| Compound | Symmetry | Theory | Magnetic moment [Bohr magnetons per atom] |
|---|---|---|---|
| Sn2SiS6 | Ibam | r²SCAN+rVV10 | 0.0 |
| monoclinic GaFeLa2O6 | No. 14 | r²SCAN | 0.0 |
| triclinic Zn8Ge4Si4AsP15 | No. 1 | r²SCANh | 0.0 |
| monoclinic Sr5Si2N6 | No. 15 | HSE06 | 0.0 |